Crystal & Space group & Theory & Color coordinate L* & a* & b* (CIELAB color) & CIELAB chroma C* \\
\hline
PtAg₆Au₈ intermetallic & R3̄ & r²SCAN & 83 & 2 & 11 & 12 \\
Ti₂Cu intermetallic & I4/mmm & r²SCAN & 83 & -4 & 5 & 6 \\